half-Heusler NiSbY was studied in the relaxation of a second structure type (r2SCAN), where its DFT bandgap change ΔE_g on going to the ZrBeSi-type phase equals -0.40 eV and its change in volume ΔV/V_0 upon adopting the ZrBeSi prototype structure equals -0.3 %.